First-principles data

| Compound | Symmetry | Case | Theory | Calculated energy gap [eV] | expt. |
|---|---|---|---|---|---|
| HfO2 | Pca21 | +1.6% biaxial strain in the (010) plane | HSE06@PBE | 6.27 | unstrained HfO2 (phase not stated): band gap = 5.8 eV |
| monoclinic Pt2SSe3 | P21/m, monoclinic | - | LAK | 0.21 | - |